First-principles data

Ni2AuCuSn4 (P312) | DFT (r2SCAN) | density of states N(E) averaged over approximately E_F ± 0.4 eV: 0.409 states/eV per atom | relative energy E_rel (reference: P-3m1 ordering): 9.815 meV per atom
C7BrF4N (Pna21, no. 33) | r²SCAN+D3(BJ)+SOC | theoretical minimum vertical band gap: 3.511 eV
Co5Pd2 (Immm, no. 71), alternating spin-up and spin-down (110) planes | DFT-PBEsol | density: 10.42 g/cm³ | average nearest-neighbour interatomic distance: 2.416 Å
Nb4CoNi3Si4 (Pm, no. 6) | DFT (r2SCAN) | average distance from the Nb site to its 11 nearest neighbors: 2.746 Å
SnCl2F (I4/mmm, no. 139) | evGW@r²SCAN | theoretical minimum vertical band gap: 4.986 eV
Ta2O5 (C2/m, no. 12) | DFT-PBEsol | average electron effective mass: 0.72 m_0
HNiSe2 (Pmn21, no. 31), constrained to the HNiS2 lattice | hybrid DFT (HSE06) | density of states N(E) averaged over approximately E_F ± 0.2 eV: 0.156 states/eV per atom
RaCaScNbO6 (F-43m, no. 216) | hybrid DFT (HSE06) (remark: doubtful) | orientationally averaged effective hole mass (harmonic average): 1.345 m_0
Fe3Cu4 (R3, no. 146), biaxially strained by +4.5% in the (10-10) plane, cell otherwise fixed | PBEsol+DMFT | max. long-lived d moment (PM state): 2.270 μ_B | largest equal-time local magnetic moment of any d shell: 2.592 μ_B
C14H8S6 (P21/c, no. 14), at 1 GPa | DD-RSH-CAM | theoretical minimum vertical band gap: 2.677 eV
GeHfO3 (R3m) | rSCAN | average electron effective mass: 0.66 m_0
Ca2BiI (P4/mmm, no. 123) | DFT-PBEsol | density of states N(E) averaged over approximately E_F ± 0.2 eV: 0.120 states/eV per atom | Voigt–Reuss–Hill shear modulus: 17.87 GPa | modulus of elasticity (Hill average): 45.24 GPa | elastic stiffness c11: 48.00 GPa | elastic stiffness c12: 31.29 GPa | elastic stiffness c13: 8.96 GPa
CeFeGa2 (Cmcm, no. 63) | MS0 (remark: doubtful: it relaxed to a cell whose proportions differ from the given one's by over 8%) | theoretical energy gap: 0.00 eV
BSe (Fm-3m, no. 225) | RPA@r²SCAN | formation energy from the elements: 0.90 eV per atom
MnIr2Sn (Fm-3m, no. 225) | AM05 | theoretical energy gap: 0.00 eV
TaAgGa2 (P4/mmm, no. 123) | DFT-PBEsol | density of states N(E) averaged over approximately E_F ± 0.2 eV: 0.296 states/eV per atom | average v_F: 6.249 10⁵ m/s | Voigt–Reuss–Hill shear modulus: 57.93 GPa | modulus of elasticity (Hill average): 154.1 GPa | elastic stiffness c11: 205.5 GPa | elastic stiffness c12: 131.6 GPa